First-principles data

One impact of a neutral 25 eV He atom on bare W(100) (incident along the normal, on a line that passes 0.90 Å from W at the top and 1.31 Å from W 1.5 Å below the top, slab at 0 K, depths below the host's highest atom, negative above it) was studied in r2SCAN molecular dynamics (remark: one trajectory, not a mean), where its projectile KE after 12.7 fs equals 16.69 eV, its projectile KE after 15.1 fs equals 16.72 eV, its projectile KE after 40.7 fs equals 1.54 eV, its projectile KE after 47.9 fs equals 11.07 eV, its projectile KE after 96.4 fs equals 4.74 eV and its projectile KE after 191.6 fs equals 1.75 eV.